DFT results

1. diamond cubic Si [Fd-3m], interstitial F: DD-RSH-CAM nearest-neighbour distance dNN of F (neighbour: Si), charge +1 1.72 Å
2. silicon carbodiimide nitride (Si2CN4) [Aea2], interstitial F (F_i): r²SCAN (remark: the guest may have taken a host atom's site) nearest-neighbour distance dNN of F (neighbour: Si), charge 0 1.59 Å
3. 4H-SiC [P63mc], F on C's site, on the 2b site with 4 Si neighbours at a mean 1.88 Å: r²SCAN nearest-neighbour distance dNN of F (neighbour: Si), charge +2 1.87 Å, F off-site displacement, q = +2 0.42 Å, nearest-neighbour distance dNN of F (neighbour: Si), charge +1 1.76 Å, F off-site displacement, q = +1 0.79 Å, nearest-neighbour distance dNN of F (neighbour: Si), charge 0 1.68 Å, F off-site displacement, q = 0 0.77 Å